Calculations on V3PtN(110) surface (#12) (10.6 Å film) with vdW-DF-C09 yield a density of states within about 0.2 eV of the Fermi level of 0.887 states/eV per atom.
With TASK, we obtain for a neutral Al interstitial in PuAl3 (Pm-3m) (32-atom cell) a density of states within about 0.4 eV of the Fermi level of 0.946 states/eV per atom, a net spin moment of the cell of 0.000 μB and a largest spin moment on one atom of 5.497 μB.
With HSE, we obtain for a neutral Pt_Co center in NbCo4Pt (#216) (24-atom cell, from the pure elements) (remark: doubtful: it includes the strain energy of another functional's geometry) a formation energy of -1.06 eV.
With r²SCAN, we obtain for MnGaSn(001) surface (#139) (18.3 Å film) (remark: doubtful) a surface energy of 0.69 J/m2.